Calculated properties

crystal & system & theory & remark & result \\
\hline
freestanding (110)-oriented ZrO2 thin film 12 cation layers thick, cut from the ferroelectric orthorhombic Pca2_1 phase & polar axis c, bare & one-shot HSE06 on r2SCAN+rVV10 orbitals and geometries & not checked against measurements & surface energy σ (mean of both faces) 1.53 J m-2; relative energy with the bulk monoclinic (P21/c) phase set to zero 358.8 meV per cation; relative energy of the parent bulk polymorph, referenced to bulk monoclinic P21/c 62.4 meV per cation \\
freestanding (111)-oriented HfO2 thin film 4 cation layers thick, cut from the ferroelectric orthorhombic Pca2_1 phase & polar axis c, with 1 × (OH⁻ added on the positive face and H⁺ added on the negative face) per 45 Å² cell & one-shot HSE06 on r2SCAN+rVV10 orbitals and geometries & not checked against measurements & surface energy σ (mean of both faces, relative to the crystal and free H2O at 0 K) 0.97 J m-2; ΔE vs. bulk m-phase (P21/c) and free H2O at 0 K 413.0 meV per cation; relative energy of the parent bulk polymorph, referenced to bulk monoclinic P21/c 71.9 meV per cation; ΔE per surface charge pair added by H2O uptake, vs. the bare slab (negative if favorable) -1.970 eV \\
free-standing (111) slab of monoclinic (P21/c) Hf0.5Zr0.5O2 with 5 cation layers & Hf and Zr in alternate planes, with 4 HF taken up on each face per 49 Å² cell & r2SCAN on r2SCAN+rVV10 geometries & not checked against measurements & surface energy σ (mean of both faces, relative to the crystal and free HF at 0 K) -0.91 J m-2; ΔE vs. bulk m-phase (P21/c) and free HF at 0 K -278.6 meV per cation; ΔE per adsorbed HF with respect to the clean film (negative when adsorption is favored) -1.775 eV \\